At the DD-PBE0 on HSE06 geometries level, Ti_Zr–O_i in monoclinic zirconium(IV) oxide (P2_1/c) (charge -1, spin 1/2, about C1 symmetry, nucleus: Zr with 8 O at 2.07 to 2.35 Å, 2.13 Å from the atom with the most spin) (remark: this charge is never the stable one; the isotropic part is numerically unsure by about 3 MHz; the isotropic part lacks core polarization) shows an isotropic component of the ⁹¹Zr hyperfine tensor of 14.6 MHz. At the PBEsol on HSE06 geometries level, Sr_Hf–H_i in hafnium zirconate (Pc) (polar orthorhombic phase, Hf and Zr in alternate (001) planes, charge 0, spin 1/2, about C1 symmetry, nucleus: Zr with 7 O at 2.02 to 2.29 Å, 4.02 Å from the atom with the most spin) (remark: this charge is never the stable one; the isotropic part is numerically unsure by about 3 MHz; the isotropic part lacks core polarization) shows an isotropic component of the ⁹¹Zr hyperfine tensor of -11.6 MHz. At the DD-PBE0 on HSE06 geometries level, La_Zr–N_O in tetragonal zirconium(IV) silicate (I4_1/amd) (charge 0, spin 1, about Cs symmetry, nucleus: Zr with 7 O at 2.05 to 2.30 Å and 1 N at 2.29 Å, 2.29 Å from the atom with the most spin) (remark: the ground state is unsure; the isotropic part is numerically unsure by about 3 MHz; the isotropic part lacks core polarization) shows an isotropic component of the ⁹¹Zr hyperfine tensor of 9.47 MHz. According to DD-PBE0 on HSE06 geometries, Ca_Y–Zr_Y in C-type yttrium sesquioxide (charge +1, spin 1/2, on the Y site with 6 O at a mean 2.28 Å and the Y site with 6 O at a mean 2.28 Å, about C1 symmetry, nucleus: Zr with 6 O at 2.07 to 2.22 Å, part of the defect, 5.59 Å from the atom with the most spin) (remark: the isotropic part is numerically unsure by about 3 MHz; the isotropic part lacks core polarization) has an isotropic component of the ⁹¹Zr hyperfine tensor of 0.11 MHz. According to PBEsol on HSE06 geometries, Mg_Hf–Zr_Hf in monoclinic hafnium(IV) oxide (P2_1/c) (charge -1, spin 1/2, about C1 symmetry, nucleus: Zr with 7 O at 1.97 to 2.32 Å, part of the defect, 4.33 Å from the atom with the most spin) (remark: this charge is never the stable one; the isotropic part is numerically unsure by about 3 MHz; the isotropic part lacks core polarization) has an isotropic component of the ⁹¹Zr hyperfine tensor of -0.36 MHz.